## wurtzite cadmium selenide, shear strain of +3.38% between the [1-100] and [0001] directions
HSE06 results
calculated smallest direct gap: 1.531 eV
experiment: unstrained CdSe (α, P63mc): band gap = 1.74 eV (298 K)

## actinium potassium selenide AcKSe2 [R-3m]
r²SCAN results
cell length a: 4.576 Å
lattice constant c: 22.95 Å
crystallographic density Dx: 5.076 g/cc
mean nearest-neighbor separation: 3.200 Å
shortest bond length from K to its first coordination sphere: 3.401 Å
largest K–ligand distance in the first coordination shell: 3.401 Å

## Na2Hf2O5 [C2/m], +1.5% uniaxial strain along [100]
r²SCAN results
lowest q = 0 optical phonon frequency ν_opt (minus sign if imaginary): 47.30 1/cm
one-third of the trace of the high-frequency dielectric tensor: 2.875
directionally averaged long-wavelength refractive index: 1.696

## intermetallic Fe2CoNi [F222]
HSE06 results
calculated band gap Eg: 0.00 eV

## Al3InSe4 [Pm-3m], +1.6% uniaxial strain along [110], other dimensions held
TM results
D(E) averaged from about 0.2 eV below to about 0.2 eV above EF: 0.479 states/eV per atom
E(ε) − E(0): 1.445 meV per atom
stress along the uniaxial loading direction (positive for tension): 1.354 GPa

## In2GaN2As [P3m1]
HSE06 results
incompressibility: 109 GPa

## intermetallic MoIr [P-6m2]
PBEsol results
room-temperature resistivity: 9.7 μΩ-cm

## alpha-magnesium antimonide, +1.5% [0001] uniaxial strain
PBEsol results
E(ε) − E(0): 1.278 meV per atom
stress along the uniaxial loading direction (positive for tension): 1.067 GPa